[r2SCAN+rVV10 with HSE06 band edges] BaCl2(100) [Pnma]/Si(111) [Fd-3m] stack: valence offset (film less substrate) = -4.00 eV, conduction offset (film less substrate) = 1.14 eV
[r2SCAN+rVV10 with HSE06 band edges] P63/mmc MoS2(0001) on R-3 MgPdF6(01-12): valence offset (film less substrate) = 3.61 eV, conduction offset (film less substrate) = 0.815 eV
[r2SCAN+rVV10 with HSE06 band edges] CaS(100) [Fm-3m]/Na2O(110) [Fm-3m] stack, lattice match 2: valence offset (film less substrate) = 0.557 eV, conduction offset (film less substrate) = 0.360 eV
[r2SCAN+rVV10 with HSE06 band edges] LaScO3(100) [Pnma]/CuBSe2(101) [I-42d] stack: valence offset (film less substrate) = -2.63 eV, conduction offset (film less substrate) = 0.866 eV